DFT results

AsBr6MgRb (space group P312, trigonal) by r2SCAN meta-GGA => ΔE_f -1.3 eV/atom